{"formula": "interstitial H atom close to the interface of amorphous HfO₂ with single-layer MoS₂", "case": "0.4 Å into the monolayer MoS2 from interface 2, bonded to 1 O at charge +1, bonded to 1 S at charge -1", "xc": "HISS", "remark": "one site in one model; shallow levels aren't counted", "q (stable for all E_F in the 1L-MoS₂ gap) [e]": 1}
{"formula": "O vacancy near the interface of amorphous Al₂O₃ on monolayer MoS₂", "case": "1.5 Å into the amorphous Al2O3 from interface 1", "xc": "TASK", "remark": "one site in one model; shallow levels aren't counted; includes a wider rearrangement of the stack; a lower structure may be missing", "q (stable for all E_F in the 1L-MoS₂ gap) [e]": 2}